Co<sub>5</sub>CrP (space group P4/mmm) / r²SCAN / average net Bader charge per Cr atom 0.78 e / average net Bader charge per Co atom -0.07 e / average net Bader charge per P atom -0.45 e